Simulation summary

- KAgP2O6 [P21/c], at 300 K: DFT (r2SCAN) 50% quantile of the κ_L-weighted phonon frequency distribution 40 cm^-1, 90% quantile of the κ_L-weighted phonon frequency distribution 690 cm^-1
- Ti8C5 [R-3m], at 300 K: DFT (r2SCAN) 50% quantile of the κ_L-weighted phonon frequency distribution 132 cm^-1, 90% quantile of the κ_L-weighted phonon frequency distribution 208 cm^-1